Simulation summary

compound  space group  case  functional  remark  result
Y-Pd-Ga compound Y₄PdGa₁₂  #229  Y-site Sc, 12.5% Sc  r2SCAN  doubtful  density of states within about 0.4 eV of the Fermi level 0.236 states/eV per atom
Ga₂SSeTe  #9  (0 1 0)-oriented surface, 13.7 Å film  HSE06  -  electron affinity 4.24 eV
Mo-W-Rh compound MoW₃Rh₈  #8  -  HSE06  doubtful: it includes the strain energy of another functional's geometry  energy of mixing from MoRh2 and WRh2 in the Cmcm structure -0.505 meV/atom
Y-Au-Ag-In compound YAuAgIn  #216  -  HSE06  doubtful: it includes the strain energy of another functional's geometry  energy of formation -0.62 eV/atom
Ca-Au-Ga-Al compound CaAu₂GaAl  #129  -  rMS-RPBEl  -  density of states within about 0.4 eV of the Fermi level 0.400 states/eV per atom
Hf4ZrCu  P4/mmm  (101) surface, 12.1 Å film  r2SCAN  -  mean distance to the nearest neighbour 2.904 Å; distance between the film's outermost nuclei 10.98 Å; shortest distance between two atoms 2.742 Å
Rb₂CaCdF₆ (rubidium calcium cadmium fluoride)  #225  neutral He interstitial, 40-atom cell  r2SCAN+rVV10  -  calculated widest gap near the Fermi level 5.788 eV; calculated gap between filled and empty levels 5.788 eV
Y2O3  -  (001) film, about 13 Å thick  PBEsol  -  lattice constant a 3.297 Å; lattice constant b 5.935 Å; mean distance to the nearest neighbour 2.196 Å; height between the outermost atoms 11.39 Å
ScAgZrS4  Imma  -  PBEsol  -  volume 21.3 Å³/atom
CaGa₂As₂O₇  #155  -  r2SCAN+D4  -  calculated widest gap near the Fermi level 4.391 eV; calculated gap between filled and empty levels 4.391 eV
CaAuAs (calcium gold arsenide)  #186  (112̄0)-oriented surface, 4.4 Å film  LDA  -  electron affinity 3.92 eV
La-Pt-Zn compound La₃Pt₈Zn  #8  neutral vacant Pt site (site 3 of 4), 36-atom cell  PBEsol  -  mean outward shift of the defect site's first shell of neighbours -0.034 Å; largest shift of a host atom 0.081 Å
Ti-Mn-Ir-Sn compound TiMnIrSn  #216  -  PBEsol  -  volume 14.6 Å³/atom
lanthanum ytterbium oxide (LaYbO₃)  #62  (1 0 0)-oriented surface, 6.0 Å film  r2SCAN  4f levels left out  electron affinity 2.05 eV
Ni₈SnAs₂ (nickel tin arsenide)  #2  (1 0 0)-oriented surface, 8.2 Å film  HSE06  doubtful: it includes the strain energy of another functional's geometry  surface energy 1.48 J/m2
Sb₄Se₃Te₃  #71  (0 0 1)-oriented surface, 10.8 Å film  r2SCAN  -  surface energy 0.12 J/m2
Sc3SiSe2  Immm  (001) surface, 11.5 Å film  HSE06  -  density of states within about 0.2 eV of the Fermi level 0.338 states/eV per atom
Pb₄CdS₅ (lead cadmium sulfide)  #71  neutral vacant Pb site (site 2 of 2), 30-atom cell, from the pure elements  SCAN  doubtful: it includes the strain energy of another functional's geometry  defect formation energy 2.52 eV
Zr₄V₈W₄C₇N  #42  -  PBEsol  -  volume 12.0 Å³/atom
CrRu5  P-62m  -  WC  -  density of states within about 0.4 eV of the Fermi level 0.933 states/eV per atom
InGaAl₃Sb₅ (indium gallium aluminum antimonide)  #160  (112̄0)-oriented surface, 6.6 Å film  HSE06  -  mean distance to the nearest neighbour 2.673 Å; distance between the film's outermost nuclei 5.224 Å; shortest distance between two atoms 2.640 Å
Fe5Ni  C2/m  (010) surface, 10.9 Å film  EAM (force field)  not the ground state  surface energy 1.71 J/m2
Sc-Ir-Pd compound Sc₅Ir₄Pd  #123  (1 1 0)-oriented surface, 6.7 Å film  r2SCAN  -  density of states within about 0.2 eV of the Fermi level 0.538 states/eV per atom
Bi₃SeS₃  #11  -  HSE06  -  density of states within about 0.4 eV of the Fermi level 0.208 states/eV per atom
Sr-Mg-Rh compound SrMg₂Rh  #160  (112̄0)-oriented surface, 4.6 Å film  HSE06  doubtful: it includes the strain energy of another functional's geometry  surface energy 0.56 J/m2
Mn-Fe-Pt-Ni compound Mn₂FePt₃Ni₆  #123  Ni-site Ge (next to 4 Mn, 4 Ni and 4 Pt), 1 in 24  SOGGA  doubtful  net spin moment of the cell 56.24 μB
Ba3SrAu4Sn2  C2  -  SCAN+rVV10  -  density of states within about 0.4 eV of the Fermi level 0.375 states/eV per atom
Co₂AsTe₂  #194  -  rVV10  -  bulk modulus 61 GPa
half-Heusler HfPtPb  -  -  LDA  -  hole mass (harmonic mean over directions) 0.248 m_e
PtCoO₂ (platinum cobalt oxide)  #166  Pt-site W, 1 in 7  r2SCAN  -  substitution energy 0.15 eV
palladium(IV) fluoride (PdF₄)  #64  atomically thin sheet, 2 layers  r2SCAN+D3(BJ)-ATM  -  density of states within about 0.2 eV of the Fermi level 0.450 states/eV per atom
Sc₆Al₂O (scandium aluminum oxide)  #225  -  PBEsol  -  lowest optical phonon at the zone centre (negative if imaginary) 106.0 cm⁻¹